Calculated properties

GLLB-SC predicts that ordered Ti₀.₅Zr₀.₅S₂ [#156] (ε_[112̄0] = -0.75%, uniaxial) has an orientationally averaged effective hole mass (harmonic average) of 0.452 m_0. HSE06@PBE gives the zinc tin sulfide ZnSnS₃ [#156] (input structure in space group P3m1) a theoretical energy band gap of 1.40 eV. PET-MAD-S 1.6 (machine-learned potential) gives the copper selenide CuSe [#216] a bulk modulus K of 81 GPa. r2SCAN+rVV10 gives Cd1 S1 Te2 Zn2 [#8] (remark: doubtful) an orientationally averaged effective hole mass (harmonic average) of 0.262 m_0. PET-OMat-S (machine-learned potential) predicts that the cesium rubidium iron arsenide CsRbFe₄As₄ [#65] (under biaxial strain of -3.6% in the (100) plane) has a mean atomic volume of 20.6 Å3/atom. HSE06 predicts that ordered Mg₀.₂₅Zn₀.₇₅Se [#156] (using the MgZn₃S₄ cell parameters) has a theoretical min. direct gap of 3.321 eV. r2SCAN predicts that L12 Au₃Pd [#221] (remark: doubtful) has a mean density of states in a window of roughly ±0.2 eV centred on EF of 0.281 states/eV per atom. r2SCAN predicts that intermetallic MnFe₄Co₃ [#35] has a mean density of states in a window of roughly ±0.2 eV centred on EF of 0.508 states/eV per atom, a near-EF spin polarization of -35.90 % and a largest atomic spin magnetic moment of 3.039 μ_B.